Simulation summary

The (001) facet of magnesium zinc telluride MgZnTe2 (space group P-4m2, #115) was studied in r2SCAN+rVV10, where its surface energy equals 0.48 J/m². a (100)-oriented SbAsTe3 surface (space group C2/m, #12) was studied in r2SCAN+rVV10, where its surface energy equals 0.21 J/m². Within r²SCAN, the (021) surface of LiBiO3 (space group Pccn) (remark: may be polar) is found to have a surface energy of 1.04 J/m². Within r²SCAN, the (201) surface of SrCu3Si2 (space group C2/m) is found to have a surface energy of 0.92 J/m².